gaseous AlBr, 10 Pa in 100 Pa of N2
functional: unimolecular rate theory on CCSD(T)//PBE0-D3(BJ)
remark: the same calculation in ωB97M-V missed its lab check on main-group rates
log₁₀ k_uni,tot (s⁻¹), upper bound for one-step decomposition at T = 100 °C: -53.1
log₁₀ k_uni,tot (s⁻¹), upper bound for one-step decomposition at T = 200 °C: -40.4
log₁₀ k_uni,tot (s⁻¹), upper bound for one-step decomposition at T = 300 °C: -32.2
log₁₀ k_uni,tot (s⁻¹), upper bound for one-step decomposition at T = 400 °C: -26.4

(0001) face of 4H-SiC with one hydrogen atom bonded to every surface silicon atom, etch step (*C)3SiH + NF2(g) → (*C)3Si• + NHF2(g) (NF2• taking H), 0.98 nm² slab model
functional: HSE06-D3(BJ)//r2SCAN+rVV10 with a CCSD(T) cluster correction
remark: this method missed its lab check on barriers; on the hexagonally stacked one of this polytype's two terraces; semilocal DFT tends to lower or remove radicals' barriers
reaction barrier measured from the adsorbed initial state: 1.00 eV
ΔE‡ measured from the separated reactants: 0.91 eV
reverse activation barrier with respect to the adsorbed final state: 0.37 eV
overall E_a (max. rise from any state to a later one, incl. desorption): 1.00 eV

Si₀.₅Ge₀.₅(100)-(2×1) with its dimer atoms each bearing one Cl, etch step (*Ge)(*Si)SiCl2 + H(g) → (*Ge)SiHCl2 + *Si• (H• breaking the Si-Si back bond; once the site has reacted with 1 Cl2), A = 1.22 nm² per surface cell
functional: HSE06-D3(BJ)//r2SCAN+rVV10
remark: not checked against measurements; includes the strain of a crowded layer; one random arrangement of the alloy; other bonds change too
reaction energy from the separated reactants to the product: -1.69 eV

InGaZnO₄ (amorphous, quench rate = 3 K/ps), In atom (bonded to 6 O; 2.83 Å from the defect) at an O vacancy holding two H (charge +2; as one H on metal and a hydroxyl; the missing O was bonded to 1 In, 1 Ga and 2 Zn; nearest metals Ga at 1.9 Å, Zn at 2.1 Å, Zn at 2.5 Å, In at 2.6 Å and Ga at 3.5 Å)
functional: r²SCAN
remark: such values missed their lab check, which had only other elements; a learned potential made the glass; includes a lasting rearrangement of the glass
¹¹⁵In NMR quadrupolar coupling parameter C_Q: 98 MHz
electric-field-gradient (EFG) asymmetry η: 0.64

MoSi2 (space group I4/mmm), W migration by the interstitial mechanism
functional: RPBE on r2SCAN geometries
remark: not checked against measurements
in-plane migration barrier, (001) plane: 1.36 eV
E_m (3D): 2.59 eV
true interstitial energy above the ground-state configuration on a host lattice site: 0.09 eV
E_m for the direct interstitial mechanism, solute never residing on a host site: 1.27 eV

gas-phase reaction Ge(SiH3)4 → Ge(SiH3)3 + SiH3
functional: r2SCAN-D4//PBE0-D3(BJ)
enthalpy of bond dissociation at 298 K: 271.3 kJ/mol

clean (100) surface of TiN, reaction PhNMe2 → C8H10N* + H* (by C-H scission, with the H going to the surface's N; PhNMe2 = N,N-dimethylaniline), slab cell with a surface area of 1.16 nm²
functional: r2SCAN+rVV10
remark: this method missed its lab check on barriers
energy barrier with respect to the adsorbed state: 1.46 eV
transition-state energy referenced to the reactants at infinite separation: 0.02 eV

amorphous multicomponent oxide with In, Ga and Zn cations in a mole ratio of 10:1:1, O atom (of a hydroxyl; neighbours Ga at 1.99 Å (which has 5 O), In at 2.23 Å (4 O), In at 2.33 Å (6 O); H at 1.033 Å; 1.03 Å from the defect) at an O vacancy holding two H (charge +2; as one H on metal and a hydroxyl; the missing O was bonded to 3 In and 1 Zn; nearest metals In at 1.9 Å, In at 2.3 Å, Zn at 2.6 Å, In at 2.8 Å and In at 3.4 Å)
functional: r²SCAN
remark: such values missed their lab check; a learned potential made the glass; the sign means little, as η is near 1
¹⁷O QCC (C_Q): 2.39 MHz
electric-field-gradient (EFG) asymmetry η: 0.84

cubic AlP, Zn incorporated on the Al sublattice, 1×10²⁰ cm⁻³ of defects in the -1 charge state, neglecting phonon-carrier scattering
functional: r2SCAN + T-matrix and Boltzmann transport
remark: this method missed its lab check on dopants that give free carriers
κ_lat at 300 K with the defects modeled as pure mass disorder: 67.2 W/m-K

C2H5 adsorbed on Hf/N-terminated HfN(100)
functional: rev-vdW-DF2
remark: the program warned about an electronic state
total net Bader charge summed over the adsorbate atoms: -0.65 e
ΔΦ upon adsorption (1 adsorbate per 1.03 nm²): 0.25 eV
largest harmonic frequency of the adsorbed species: 2936 cm⁻¹

amorphous TiO₂ with 4.1 OH/nm², inhibitor layer of bis(dimethylamino)dimethylsilane (bound by SiMe2(NMe2)2 + H* → SiC4H12N* + C2H7N), slab cell with a surface area of 1.46 nm²
functional: optB88-vdW//r2SCAN+rVV10
remark: r2SCAN+rVV10 missed its lab check on layers' densities and losses; one patch of a glass that a learned potential made
saturation coverage, until sites run out or further molecules gain over 0.6 eV less than the first: 2.0 molecules per nm²

isolated neutral Co–Se atom pair, in the lowest electronic state located
functional: scalar-relativistic r2SCAN
E_HOMO at R = 0.25 Å: -5.79 eV
E_HOMO at R = 0.3 Å: -5.96 eV
E_HOMO at R = 0.35 Å: -3.46 eV
E_HOMO at R = 0.4 Å: -2.68 eV
E_HOMO at R = 0.45 Å: -3.19 eV
E_HOMO at R = 0.5 Å: -3.52 eV

amorphous HfO2 between TiN(001) electrodes with 5.2 more O per nm², added O atom (bonded to 2 Hf at 1.88 to 1.95 Å with an angle of 137°; 4.3 Å into the amorphous HfO2 from the electrode's outer plane) at interstitial O (4.3 Å into the amorphous HfO2 from the electrode's outer plane) in a stack
functional: r²SCAN
remark: one small model of the interface; the stack has a lower, rebuilt form; includes a wider rearrangement of the stack; atoms move off their sites
net atomic charge of O from Bader analysis of the ground state: -1.23 e
electron gain Δn at the core-hole site (bands within ~1 eV of E_F): 0.00

ionizing collision of an electron with a free MoCl₄ molecule producing MoCl₃ + Cl⁺ + 2e
functional: CCSD(T)//ωB97X-D3(BJ)
remark: not checked against measurements
thermochemical onset at 0 K: 16.24 eV

Al(EtCp) adsorbed on Al/Co-terminated CoAl(110)
functional: rev-vdW-DF2
adsorption-induced change in zero-point energy: 0.04 eV
total net Bader charge summed over the adsorbate atoms: 0.78 e
ΔΦ upon adsorption (1 adsorbate per 0.91 nm²): -0.88 eV
largest harmonic frequency of the adsorbed species: 3152 cm⁻¹

aqueous [Au(OH)2(H2O)2]⁺, square planar, singlet
functional: B3LYP-D4/C-PCM with no outer waters
highest harmonic frequency: 3748 cm⁻¹